Calculated properties

Ta8Ag (I4/mmm) | PBEsol (remark: without LO-TO splitting) | highest phonon wavenumber at q = 0 (without LO–TO splitting): 179 cm⁻¹
La3In5 (Cmcm) | r²SCAN+SOC | average DOS within approximately ±0.4 eV of the Fermi level: 0.698 states/eV per atom